DFT results

Ir4Bi4Te3S (R3) was studied in HSE06, where its ΔE$_{mix}$ vs. P213 IrBiTe and P213 IrBiS equals 44.34 meV/atom.